Computed values

PET-OMAD-S (machine-learned potential) run on In2SbBi (space group I-42d, tetragonal) finished: E_form = -0.01 eV atom⁻¹
SOGGA11 run on Sn2GeSe3 (space group P3m1, trigonal), biaxially strained by +1.6% in the (11-20) plane, cell otherwise fixed (remark: doubtful: differences from other cells or methods may come from unequal k-meshes, smearings or other settings; without LO-TO splitting) finished: highest optical phonon frequency at Γ = 176 cm⁻¹
DFT-PBEsol run on CaNi3B (calcium nickel boride) (space group P4mm, tetragonal), lattice fixed to that of CaPt3B (remark: doubtful: a control may not isolate what it is meant to, or may not be quite as described) finished: near-Fermi-level density of states (DOS, window half-width ≈ 0.2 eV) = 0.624 states/eV per atom
DFT-HSE06 run on YHfAl intermetallic (space group P4/nmm, tetragonal) finished: E_form = -0.29 eV atom⁻¹
DFT-PBEsol run on La3C2 (lanthanum carbide) (space group P-3m1, trigonal) finished: basal-plane resistivity scaling figure of merit (ρ0λ) = 22.87 10⁻¹⁶ Ω m², c-axis resistivity–mean free path product = 72.13 10⁻¹⁶ Ω m², Poisson's ratio (Hill) = 0.321
DFT-HSE06 run on AlB3N3Sb (space group R3m) finished: computed bandgap energy = 0.00 eV
DFT-PBEsol run on LiRhSe2 (lithium rhodium selenide) (space group P-3m1, trigonal) finished: incompressibility = 61 GPa
MACE-MPA-0 (machine-learned potential) run on LaHgAsO (space group P4/nmm, tetragonal) finished: softest optical mode frequency at q = 0 (negative if unstable) = 29.15 cm⁻¹